| compound | space group | case | theory | remark | result |
|---|---|---|---|---|---|
| spinel Cu2GeO4 | I41/amd | - | r2SCAN+U | - | bulk modulus K 122 GPa |
| AuTiSe4 | #12 | NM calculation | r2SCAN+rVV10 | - | formation energy -0.61 eV atom⁻¹ |
| YCoHfN3 | #12 | - | r2SCANh | - | theoretical E_g 0.62 eV |
| NiPd6Se4 | #18 | - | r2SCAN | - | bulk modulus K 115 GPa |
| B4AsP3 | #215 | - | r2SCAN+rVV10 | - | elastic shear modulus 164 GPa; E 369 GPa |
| Co2Si | #62 | - | r2SCAN | - | magnetic moment per atom 0.51 Bohr magnetons per atom |
| CuZnGaS3 | #20 | - | r2SCAN | - | magnetic moment per atom 0.00 Bohr magnetons per atom |
| Sr2Mn2ZnAs2O2 | #139 | (106) face | r2SCAN | may be polar | surface formation energy 1.21 J/m² |
| LuNbO3 | #148 | - | r2SCAN | the magnetic order is undecided | largest atom-resolved magnetic moment 0.20 Bohr magnetons; magnetization 0.06 T |
| MgSc2SiSe6 | P-1 | - | r2SCAN+rVV10 | - | formation energy -1.43 eV atom⁻¹ |
| fcc Pt | - | NM calculation | r2SCAN+rVV10 | - | formation energy 0.00 eV atom⁻¹ |
| LaMg2MnGaP4 | #143 | - | r2SCAN+rVV10 | - | V/N 22.4 Å³ per atom |
| Sr2FeAuS4 | #25 | - | r2SCAN | - | formation energy -1.36 eV atom⁻¹ |
| LaZr2TiN5 | #4 | - | r2SCAN | - | theoretical E_g 1.40 eV |
| Li3Mo4O5N3 | #8 | - | r2SCANh | - | ρ_calc 5.78 g/cm³; formation energy ΔE_cp relative to the most competing phases 212 meV per atom |
| MnFeO2(OH) | #59 | - | r2SCAN+U+rVV10 | - | formation energy -1.54 eV atom⁻¹ |